Simulation summary

ZrPd2 (I4/mmm) / r²SCAN / density: 9.80 g/cm³ / energy above competing phases: 12 meV/atom / cohesive energy: 5.42 eV/atom / states at Fermi level: 0.58 per eV per atom